DFT results

SnFeLaSrO<sub>6</sub> [Pc], Sb atom occupying a Sn lattice site, 1 in every 4 substituted by HSE06 (remark: not the ground state) -> energy of substitution 0.9 eV